DFT results

Crystal & Symmetry & Theory & Result \\
\hline
Rh5Cu & P4/mmm, no. 123 & r2SCAN meta-GGA & field gradient Vzz (Cu) 0.28 ×10²¹ V/m²; field gradient's asymmetry (Cu) 0.00; quadrupole coupling size (Cu) 1.51 MHz; highest NQR line (Cu) 0.755 MHz \\
Rb2AgCrSe4 & Fddd & HSE06 hybrid DFT & theoretical band gap 0.47 eV \\
NiRhO2 & R-3m, no. 166 & r2SCAN+U & states at the Fermi level per eV per atom of its element (Ni 3d) 0.12; states at the Fermi level per eV per atom of its element (Rh 4d) 0.90; states at the Fermi level per eV per atom of its element (O 2p) 0.20 \\
Dy3Sc2S7 & C2/m, no. 12 & r2SCAN meta-GGA & formation energy -2.33 eV/atom \\
SrNpHfO6 & P-31c, no. 163 & r2SCAN+U & mean Bader charge (Sr) 1.71 e; mean Bader charge (Np) 2.81 e; mean Bader charge (Hf) 2.67 e; mean Bader charge (O) -1.20 e \\
Ba3Pt2Au & Cmmm & r2SCAN meta-GGA & bulk modulus 46 GPa \\
RbAuI2 & R-3m, no. 166 & r2SCAN+rVV10 & quadrupole coupling size (I) 811 MHz; highest NQR line (I) 243 MHz \\
Rb2Cu(H2P2O7)2·2H2O & P-1, no. 2 & r2SCAN meta-GGA & distance to the next valence band of its spin 0.75 eV; distance to the valence top of the other spin 0.68 eV \\
BaCaPb & Pnma & r2SCAN meta-GGA & mean electron effective mass 0.30 m_e \\
C15H21Br3 & R3, no. 146 & r2SCAN+rVV10 & formation energy -0.11 eV/atom \\
V3Ni4Pt4 & Immm, no. 71 & r2SCAN meta-GGA & volume 12.9 Å³/atom \\
CaIr4Ga6 & I-42m & r2SCAN meta-GGA & volume 18.0 Å³/atom \\
CaNiAs2 & Cmcm, no. 63 & r2SCAN meta-GGA & states at the Fermi level per eV per atom of its element (Ca 3d) 0.15; states at the Fermi level per eV per atom of its element (Ni 3d) 0.51; states at the Fermi level per eV per atom of its element (As 4s) 0.036; states at the Fermi level per eV per atom of its element (As 4p) 0.31 \\
LaFePoO6 & P-31c, no. 163 & r2SCAN+U shifted to the HSE06 gap & refractive index at 589 nm (across c) 2.20; refractive index at 589 nm (along c) 2.09 \\
Sc2Co5B4 & Fmmm, no. 69 & r2SCAN meta-GGA & elastic constant (C11) 424 GPa; elastic constant (C12) 101 GPa; elastic constant (C13) 119 GPa; elastic constant (C22) 309 GPa; elastic constant (C23) 176 GPa; elastic constant (C33) 408 GPa \\
C16H16N2O5S & P-1, no. 2 & r2SCAN+rVV10 & volume 9.3 Å³/atom \\